{"compound": "3C-CSi", "system": "carbon–carbon defect pair (C_{Si}–C_{Si}), 3C polytype, charge +1, spin 1/2, about Cs symmetry", "method": "PBEsol on HSE06 geometries", "total spin population on the C atoms [electrons]": 0.92, "total spin population on the Si atoms [electrons]": 0.08}
{"compound": "cubic diamond (C)", "system": "nitrogen–sulfur defect pair (N_{C}–S_{C}), charge +2, spin 1/2, about C3v symmetry", "method": "PBEsol on HSE06 geometries", "total spin population on the C atoms [electrons]": 0.26, "total spin population on the N atoms [electrons]": 0.41, "total spin population on the S atoms [electrons]": 0.34}
{"compound": "beta-Ga2O3", "system": "carbon–iron defect pair (C_{O}–Fe_{Ga}), charge +1, spin 2, on the Ga site with 6 O at a mean 2.00 Å and the O site with 3 Ga at a mean 1.87 Å, about Cs symmetry", "method": "PBEsol on HSE06 geometries", "remark": "may be spin-contaminated", "total spin population on the C atoms [electrons]": -0.14, "total spin population on the Fe atoms [electrons]": 3.49, "total spin population on the Ga atoms [electrons]": 0.06, "total spin population on the O atoms [electrons]": 0.59}
{"compound": "diamond cubic Si", "space_group": "Fd-3m", "system": "C on Si's site next to Te on Si's site, charge +1, spin 1/2, about C3v symmetry", "method": "r2SCAN on HSE06 geometries", "remark": "sensitive to the k-mesh", "total spin population on the C atoms [electrons]": 0.58, "total spin population on the Si atoms [electrons]": 0.37, "total spin population on the Te atoms [electrons]": 0.05}
{"compound": "HfO2", "space_group": "Pca21", "system": "C on O's site next to Si on Hf's site, charge -1, spin 1/2, on the O site with 4 Hf at a mean 2.18 Å, about C1 symmetry", "method": "DD-PBE0 on HSE06 geometries", "remark": "this charge is never the stable one; the electron may be partly the host's own", "total spin population on the C atoms [electrons]": 0.70, "total spin population on the Hf atoms [electrons]": 0.11, "total spin population on the O atoms [electrons]": 0.19, "total spin population on the Si atoms [electrons]": 0.00}